formula  symmetry  system  theory  adsorption energy of O by BEEF-vdW [eV]
Sc3AlN  Pm-3m  (100) surface  BEEF-vdW, on RPBE's structures  -3.68